Computed values

When an aluminum-on-silicon substitution in zinc-blende GeSi (space group F-43m) (modeled as ordered, charge state q = -1) is calculated with PBEsol, the diagonal element of the isotropic on-site force-constant matrix of Al is 10.7 eV/Å².
When an aluminum-on-carbon substitution in zinc-blende SiC (net charge +3 e, 2 unpaired e⁻, Al relaxed off-site as in an interstitial-vacancy complex) is calculated with HSE06 (remark: its small supercell probably lowers the symmetry; from a small supercell, whose images affect the defect strongly), the on-site spring constant k_min of aluminum in the most compliant direction is 11.6 eV/Å², the on-site force constant of Al along the intermediate principal axis is 20.3 eV/Å² and the on-site force constant of Al along the stiffest direction is 21.5 eV/Å².
When a substitutional aluminum atom in diamond (C) (net charge: +1, number of unpaired electrons: 2) is calculated with HSE06 (remark: rough, as its spin state depends on the k-points), the on-site spring constant k_min of aluminum in the most compliant direction is 29.1 eV/Å², the on-site force constant of Al along the intermediate principal axis is 29.1 eV/Å² and the on-site force constant of Al along the stiffest direction is 42.6 eV/Å².
We ran r2SCAN on an aluminum-on-gallium substitution in ZnInGaO4 (space group R3m) (ordered structure, neutral charge state) and found that its on-site spring constant k_min of aluminum in the most compliant direction is 15.8 eV/Å², its on-site force constant of Al along the intermediate principal axis is 22.8 eV/Å² and its on-site force constant of Al along the stiffest direction is 22.8 eV/Å².
When interstitial Al in bixbyite In2O3 (space group Ia-3) (charge +3) is calculated with HSE06, the on-site spring constant k_min of aluminum in the most compliant direction is 28.7 eV/Å², the on-site force constant of Al along the intermediate principal axis is 32.7 eV/Å² and the on-site force constant of Al along the stiffest direction is 34.1 eV/Å².
When AlSb (space group F-43m) is calculated with HSE06, the diagonal element of the isotropic on-site force-constant matrix of Al is 8.5 eV/Å².
When Al on Ge's site in diamond-cubic Ge (space group Fd-3m) (charge -1) is calculated with HSE06, the diagonal element of the isotropic on-site force-constant matrix of Al is 11.0 eV/Å².
We ran r2SCAN on an aluminum-on-boron substitution in BN (space group F-43m) (neutral charge state) and found that its diagonal element of the isotropic on-site force-constant matrix of Al is 39.0 eV/Å².
When an interstitial aluminum atom in c-BP (in the q = +3 charge state) is calculated with HSE06 (remark: from a small supercell, whose images affect the defect strongly), the diagonal element of the isotropic on-site force-constant matrix of Al is 20.3 eV/Å².
We ran r2SCAN on an interstitial aluminum atom in hexagonal GaN (in the q = +3 charge state) and found that its on-site spring constant k_min of aluminum in the most compliant direction is 13.3 eV/Å², its on-site force constant of Al along the intermediate principal axis is 21.8 eV/Å² and its on-site force constant of Al along the stiffest direction is 21.8 eV/Å².
We ran r2SCAN on an aluminum-on-zirconium substitution in monoclinic ZrO2 (in the q = -1 charge state) and found that its on-site spring constant k_min of aluminum in the most compliant direction is 9.2 eV/Å², its on-site force constant of Al along the intermediate principal axis is 11.4 eV/Å² and its on-site force constant of Al along the stiffest direction is 16.1 eV/Å².